DFT results

According to r²SCAN+D3(BJ)-ATM, a sheet of Nb3Br8 (P-3m1) (1 layer) has a density of electronic states g(E) within roughly 0.2 eV on either side of the Fermi level of 0.507 states/eV per atom.
According to PET-OMat-S (machine-learned potential), Mn6MoSi3W2 (C2/m) has an incompressibility of 267 GPa.
At the rMS-RPBEl level, InLaMgO6Si (I-4) shows a computed bandgap of 1.87 eV.
According to HSE06 hybrid DFT, the (10-10) face of AgInSr (P-62m) (20.2 Å thick film) has a computed bandgap of 0.00 eV.
At the r²SCAN-L level, A15 trichromium silicide shows a density of electronic states g(E) within roughly 0.4 eV on either side of the Fermi level of 0.698 states/eV per atom.
According to r²SCAN+D3(BJ)-ATM, the (010) surface of Ca2ScOsO6 (P21/c) (8.4 Å film) (remark: not the ground state) has an EA of 4.13 eV.
According to HSE06 hybrid DFT, a neutral zinc antisite on the platinum site in PtY2Zn5 (P2_1/m) (periodic cell with 32 atoms) has a density of electronic states g(E) within roughly 0.4 eV on either side of the Fermi level of 0.415 states/eV per atom.
According to r2SCAN meta-GGA, the (010) face of Ga3Y4Zn (Imm2) (4.3 Å thick film) has a surface formation energy of 1.31 J/m^2.
At the GGA-PBEsol level, a two-dimensional crystal of Mo2SSeTe2 shows a computed largest Eg near the Fermi energy of 1.280 eV and a computed E_gap (HOMO-LUMO) of 1.280 eV.
According to rev-vdW-DF2, a tellurium dopant on a bromine site in BrCl5Zr2 (Amm2) (on 1 of 4 sublattice sites) (remark: doubtful) has an energy of substitution of 1.09 eV.
According to vdW-DF-C09, Ge2Pd3PtSi2 (P4mm) has a density of electronic states g(E) within roughly 0.4 eV on either side of the Fermi level of 0.276 states/eV per atom.
According to GGA-PBEsol, Ag3CuHg2Se4Si2Te4 (C2) has a median ħω of optical transitions of 2.898 eV and an alloy formation enthalpy from the Aem2 parent compounds Cu2HgSiSe2Te2 and Ag2HgSiSe2Te2 of -6.012 meV atom⁻¹.
At the HSE12 level, the (11-20) face of C4NbTa2V (R-3m) (7.7 Å thick film) shows a computed bandgap of 0.00 eV.
According to GGA-PBEsol, O5Ti2Zr3 (C2/m) (remark: doubtful: the average over energy may be far from the value at the Fermi level itself, and can even change the other way) has a density of electronic states g(E) within roughly 0.4 eV on either side of the Fermi level of 0.442 states/eV per atom.
At the r²SCAN+D4 level, CdRb2S4Zn2 (C2/m) (remark: doubtful) shows a reciprocal of the direction-averaged inverse hole effective mass of 0.973 m₀.
According to r2SCAN meta-GGA, Y substituting for Au in A15 V3Au (Pm-3n) (1 in 8) has an energy of substitution of 3.05 eV.
At the GGA-PBEsol level, the (100) face of AlCu2Ni (I4/mmm) (7.0 Å thick film) shows a surface formation energy of 2.03 J/m^2.
At the r2SCAN meta-GGA level, a (001)-oriented film of NSc2 (around 7 angstroms thick, outermost scandium swapped out for titanium) (remark: doubtful) shows a WF of 2.97 eV.
At the r2SCAN meta-GGA level, a lithium dopant on a silver site in AgPt6W (P4/mmm) (on 1 of 4 sublattice sites) shows a density of electronic states g(E) within roughly 0.4 eV on either side of the Fermi level of 0.626 states/eV per atom.
According to HSE06 hybrid DFT, a neutral hafnium vacancy in Fe4HfPd (F-43m) (periodic cell with 24 atoms) has a density of electronic states g(E) within roughly 0.4 eV on either side of the Fermi level of 0.481 states/eV per atom, a spin polarization near EF of -49.42 %, a total spin moment per cell of 43.03 μB and a largest local magnetic moment (spin contribution) of 3.016 μB.
According to r2SCAN meta-GGA, the (11-20) face of AuBa2N (R-3m) (18.0 Å thick film) has an EA of 1.81 eV.
According to r2SCAN meta-GGA, a germanium dopant on an indium site (next to 12 Cu, 3 In and 1 Mg) in Cu8In3Mg (P3m1) (on 1 of 9 sublattice sites) has an energy of substitution of 0.69 eV.
According to HISS, a two-dimensional crystal of orange mercury(II) iodide (I4_1/amd) (1L nanosheet) has an ionisation energy of 7.38 eV.
According to vdW-DF2, an arsenic dopant on a germanium site (site 8 of 12) in Ge6SiSn (P3m1) (on 1 of 36 sublattice sites) has a computed E_gap (HOMO-LUMO) of 0.000 eV.